Simulation summary

HSE06 hybrid DFT gives NiCu4 (I4/m) (-2.4% biaxial strain in the (001) plane) a volume of 11.4 Å³/atom.